First-principles data

| formula | space group | method | result |
|---|---|---|---|
| Nb2TiSe6 | C2/m | r2SCAN+rVV10 | permittivity at 633 nm (ε1) 0.42; permittivity at 633 nm (ε2) 6.6 |
| ThSrRb2Se4 | P2/m | r2SCAN+rVV10 | electrons per atom (filled shells, Rb 4p) 6.0; band centre from the valence band top (filled shells, Rb 4p) -10.26 eV; electrons per atom (filled shells, Th 6d) 2.3; electrons per atom (filled shells, Th 5f) 0.6; band centre from the valence band top (filled shells, Th 5f) -0.81 eV; electrons per atom (filled shells, Se 4p) 5.0 |
| Al5CuS8 thiospinel | - | r2SCAN shifted to the HSE06 gap | direct absorption at 589 nm 0.00 per μm; efficiency of an ideal solar cell 0.5 μm thick by direct absorption 10.5 % |
| Al3CuRh4 | R-3m | r2SCAN meta-GGA | interband ε2 (0.5 eV) 27; interband ε2 (0.75 eV) 24; interband ε2 (1 eV) 24; interband ε2 (1.25 eV) 25; interband ε2 (1.5 eV) 22; interband ε2 (2 eV) 16 |
| Pd5CaB2 | Immm | r2SCAN meta-GGA | reflectance (450 nm) 54 %; reflectance (550 nm) 59 %; reflectance (633 nm) 62 %; reflectance (650 nm) 62 % |
| Al9Cu2Ca | I41/amd | r2SCAN meta-GGA | states at the Fermi level 0.39 per eV per atom |
| FeMg30SrO32 | P4/mmm | r2SCAN+U | theoretical band gap 3.25 eV |
| InCu3Sr2 | Fmmm | r2SCAN meta-GGA | electrons per atom (filled shells, Cu 3d) 9.8; band centre from the Fermi level (filled shells, Cu 3d) -2.83 eV; electrons per atom (filled shells, In 5s) 1.6; band centre from the Fermi level (filled shells, In 5s) -5.52 eV; electrons per atom (filled shells, In 5p) 3.0; band centre from the Fermi level (filled shells, In 5p) -1.70 eV |
| In3Pd2Sc | Pmc21 | r2SCAN meta-GGA | volume 19.9 Å³/atom |
| Sn2Cu4Sc3Si2 | Immm | r2SCAN meta-GGA | volume 16.8 Å³/atom |
| Sn2CoZr6 | P-62m | r2SCAN meta-GGA | reflectance (450 nm) 45 %; reflectance (550 nm) 48 %; reflectance (633 nm) 52 %; reflectance (650 nm) 53 % |
| AuCeFrS3 | Cmcm | r2SCAN+rVV10 | theoretical least direct gap 0.92 eV; theoretical band gap with spin-orbit coupling 0.75 eV; theoretical least direct gap with spin-orbit coupling 0.81 eV |